First-principles data

DFT-PBEsol predicts that NbTaLi16P8O (space group R3, rhombohedral) (+1.5% (0001) biaxial strain, out-of-plane dimension fixed) (remark: doubtful: the k-points may have missed a band edge, or a crossing of bands) has a hole effective mass m_h* harmonically averaged over directions of 1.143 m0.

PET-OMAD-S (machine-learned potential) gives paraelectric NbLiO3 (biaxially strained by -1.5% in the (11-20) plane) a strain-induced change in total energy of 4.570 meV atom⁻¹ and a mean in-plane stress σ_∥ (positive = tensile) of -4.704 GPa.